| Formula | Space group | Case | Method | Median free path ℓ of the phonons that carry heat [nm] | κ-weighted median phonon speed [km s⁻¹] | Median lifetime of the phonons responsible for heat conduction [ps] |
|---|---|---|---|---|---|---|
| Ca3MgMnO6 | R-3c | at 300 K | r²SCAN+U | 26 | 4.3 | 4.9 |